| crystal | symmetry | case | method | remark | result |
|---|---|---|---|---|---|
| MoRu3 | P63/mmc | - | DFT-PBEsol | - | B0 329 GPa |
| Ba2IrO5 | Pnma | (001) surface | RPBE | - | O adsorption energy (RPBE) 2.70 eV; Cl adsorption energy (RPBE) -0.05 eV; oxygen adsorption energy minus chlorine adsorption energy calculated with the RPBE functional 2.76 eV |
| cubic F3Mg3N | Pm-3m | - | r2SCAN+rVV10 | - | formation energy -2.85 eV per atom |
| cubic nickel palladium arsenide (Ni8Pd3As4) | Fm-3m | nitrogen interstitial defect | DFT-PBEsol | - | binding energy of an extra nitrogen atom to the host lattice -2.57 eV; lattice volume expansion due to a single nitrogen interstitial 11.5 Å3; change in total cell magnetisation on addition of one nitrogen atom 0.00 μB |
| monoclinic thulium iridium oxide (TmIrO4) | P2/c | - | DFT-r2SCAN | - | shear modulus of elasticity 52 GPa; Young's modulus of elasticity 142 GPa |
| hexagonal C2SiTa3 | P6_3/mmc | (10-10)-oriented surface | DFT-r2SCAN | - | work function Φ 3.88 eV |
| tetragonal intermetallic Pd4Ag4Au | I4/mmm | - | DFT-r2SCAN | - | formation energy -0.09 eV per atom |
| rhombohedral calcium hafnium antimonide (CaHfSb2) | R-3m | - | r2SCAN+rVV10 | - | volume 27.6 A^3/atom |
| Mn5Si3-type Si3Zr5 | - | hydrogen interstitial defect | DFT-r2SCAN | - | binding energy of an extra hydrogen atom to the host lattice 0.57 eV; lattice volume expansion due to a single hydrogen interstitial -0.9 Å3; change in total cell magnetisation on addition of one hydrogen atom 0.00 μB |
| monoclinic intermetallic La3Nd2Sn4 | P2_1/c | - | r2SCAN+rVV10 | 4f moments left out; the magnetic order is undecided | magnetization M 0.08 μB/atom |
| CaTe2O5 | P21/c | - | r2SCAN+rVV10 | - | shear modulus of elasticity 20 GPa; Young's modulus of elasticity 50 GPa |
| cubic NaNbO6SnSr | F-43m | - | DFT-r2SCAN | - | formation energy -2.59 eV per atom |
| Sr2Cu2ZrS5 | C2/m | - | DFT-r2SCAN | - | ρ 4.45 g/cm^3; formation energy with respect to competing phases -40 meV atom⁻¹; cohesive energy per atom 4.82 eV per atom |
| trigonal radium strontium tantalum oxide (RaSr7Ta32O88) | P312 | - | DFT-r2SCAN | - | magnetization M 0.00 μB/atom |
| monoclinic zirconium nitride (Zr6N5) | C2/m | neutral vacant nitrogen site, in the nitrogen-rich limit | DFT-r2SCAN | - | E_f 3.65 eV |
| cubic intermetallic Nb6IrAu | Pm-3 | (321)-oriented surface | DFT-r2SCAN | - | surface energy per unit area 2.61 J/m² |
| pyrochlore In2Ir2O7 | - | neutral vacant oxygen site, in the oxygen-rich limit | DFT-r2SCAN | - | E_f 3.33 eV |
| trigonal scandium zirconium nitride (Sc2Zr3N4) | P-3m1 | Cr in dilute solid solution | DFT-r2SCAN | - | E_sol(Cr) 1.35 eV; solution enthalpy ΔH_sol of Cr at the solid solubility limit 1.35 eV; Cr solute misfit volume ΔV -6.4 Å3 |
| K4NiO4 | P42/nmc | - | DFT-r2SCAN | - | maximum local magnetic moment 1.97 μB; Js 0.00 T; E(lowest non-FM order) − E(FM) -4 meV per magnetic atom |
| tetragonal BNbO4 | I4_1/amd | - | a fit to the RPA's screening (on r2SCAN's bands) | - | screening parameter μ 1.50 Å⁻¹ |
| hexagonal vanadium aluminum tin carbide (V64Al31SnC32) | P-6m2 | - | DFT-r2SCAN | - | volume 11.9 A^3/atom |
| SrMg8Al4 | I4/mmm | (100) surface | DFT-r2SCAN | on the SrMg4 side of (100), next to Mg and Sr | Ea(H2* dissociation, r2SCAN) 0.60 eV; dissociative adsorption barrier of gas-phase H2 (r2SCAN) 0.501 eV; H2 dissociated-state energy with the fragments next to each other (r2SCAN meta-GGA) -0.82 eV; TS energy for H2 bond scission calculated with the r2SCAN meta-GGA 0.50 eV |
| rhombohedral intermetallic GdNi3 | R-3m | (10-11)-oriented surface | DFT-r2SCAN | - | work function Φ 3.06 eV |
| monoclinic InSbTe3 | P2_1/m | elements: metals | r2SCAN+rVV10 | - | minimum swap energy ΔE_swap over pairs of unlike atoms -0.05 eV |
| pyrochlore iridate Nd2Ir2O7 | - | - | DFT-r2SCAN | 4f moments left out; the magnetic order is undecided | abs((N_↑ − N_↓)/(N_↑ + N_↓)) at EF 59 % |
| tetragonal intermetallic Cr4Re | I4/m | - | DFT-r2SCAN | - | B0 172 GPa |
| alpha-quartz SiO2 | P3221 | - | r2SCAN+U | - | magnetization M 0.00 μB/atom |
| monoclinic AlTaO4 (aluminum tantalate) | P2/c | - | DFT-HSE06 | - | formation energy -3.03 eV per atom |
| tetragonal lithium silver gallium telluride (LiAgGa2Te4) | I-4 | - | DFT-HSE06 | - | theoretical bandgap energy 1.91 eV |
| monoclinic Ag2HgSeSiTe3 | Cm | - | r2SCAN+rVV10 | - | ρ 6.42 g/cm^3; formation energy with respect to competing phases 45 meV atom⁻¹; cohesive energy per atom 2.91 eV per atom |
| tetragonal intermetallic LiGd | P4/nmm | - | DFT-r2SCAN | - | maximum local magnetic moment 7.53 μB; Js 0.00 T; abs((N_↑ − N_↓)/(N_↑ + N_↓)) at EF 0.00 %; E(lowest non-FM order) − E(FM) -11 meV per magnetic atom |
| orthorhombic sodium indium sulfide (NaInS2) | Pna2_1 | - | DFT-r2SCAN | - | shear modulus of elasticity 11 GPa; Young's modulus of elasticity 29 GPa |